DFT results

* bare Cu(111) versus amorphous HfO2 with 6.7 OH per nm², initial uptake of MoO2Cl2 after the inhibitor pyridine (100 Pa; a layer with a one-molecule gap in each cell wherever it stays), precursor at 10 Pa: transition-state theory on r²SCAN+rVV10 (no better than guessing on published processes) (remark: this method missed its lab check on sticking probabilities; first steps on ideal surfaces, not a film's selectivity; one patch of a glass that a learned potential made; this approach missed its lab check on selectivity) log10 of the uptake rate on Cu(111) over that on HfO2 (250 °C) 0.0